Computed values

| compound | space group | case | method | result |
|---|---|---|---|---|
| WTi2VSi4 | Pmm2 | -2.25% biaxial strain in the (001) plane, other dimensions held | PBE | average nearest-neighbor distance 2.524 Å; minimum distance from Si to its nearest neighbors 2.480 Å; maximum distance from Si to its first-shell neighbors 3.053 Å |
| Hg5Sn | R32 | +3% uniaxial strain along [0001], other dimensions held | PBE | average nearest-neighbor distance 3.322 Å; minimum distance from Hg to its nearest neighbors 3.316 Å; maximum distance from Hg to its first-shell neighbors 3.511 Å |
| Fe3Co2Pd | P4/mmm | on the lattice of Fe3Co2Ni | PBE | average nearest-neighbor distance 2.436 Å; average distance from the Pd site to its 14 nearest neighbors 2.706 Å |
| SnGe3 | P3m1 | +3% shear strain between [1-100] and [0001] | PBE | average nearest-neighbor distance 2.548 Å; minimum distance from Sn to its nearest neighbors 2.622 Å; maximum distance from Sn to its first-shell neighbors 2.694 Å |